First-principles data

- BaCaZn$_{2}$Ge$_{2}$(0001) (space group P$\bar{3}$m1, no. 164), terminated by half a plane of Ba over Ge: r2SCAN WF 1.62 eV
- NaCl-type DySe(111), terminated by Se over Dy: r2SCAN WF 4.94 eV
- Hf4AlSi4 (space group C2/m), (001) surface, ending in half a plane of Al over HfSi: r2SCAN WF 4.11 eV
- SrIrIn$_{4}$(100) (space group Pmma, no. 51), terminated by In over SrIrIn: r2SCAN WF 3.86 eV